First-principles data

Compound	Space group	Case	Theory	Remark	Result
PtZn8	I4/mmm	-	DFT (PBEsol)	-	average volume per atom 14 Å^3/atom
BaSrIrO4	Cmcm	-	vdW-DF-C09	doubtful: the cells may be in different spin or electronic states, so their differences needn't come from the stated change	density of states within about 0.4 eV of the Fermi energy 0.474 states/eV per atom
TiSiP	P4/nmm	-	SevenNet-l3i5 (machine-learned potential)	-	elastic stiffness constant C44 47.79 GPa; VRH Poisson's ratio 0.340; longitudinal wave velocity of the polycrystalline aggregate 7.551 km/s; polycrystalline shear wave velocity 3.719 km/s; θ_D from the mean sound velocity 504.7 K
CoAl2Ga2	C2/m	-	DFT (r2SCAN)	-	average volume per atom 15 Å^3/atom
VCoSi	Pnma	+3% (010) biaxial strain, out-of-plane dimension fixed	MACE-MPA-0 (machine-learned potential)	-	E_strained − E_unstrained 26.91 meV/atom; mean biaxial stress (tension positive) 11.05 GPa
Sc3CoGa3Ge2	P-62m	-1.5% [1-100] uniaxial strain	DFT (r2SCAN)	-	a-axis lattice constant 6.561 angstrom; lattice constant c 3.952 angstrom; volumetric mass density 6.122 g/cm3; average nearest-neighbor distance 2.561 angstrom; distance from scandium to the closest atom in its first coordination shell 2.624 angstrom; maximum first-shell bond length around scandium 3.157 angstrom
Na2Pt3O4	Immm	-	MACE-MPA-0 (machine-learned potential)	-	average volume per atom 13 Å^3/atom
Ta2MoCrN4	P-6m2	-	hybrid DFT (HSE06)	-	heat of formation -0.5 eV/atom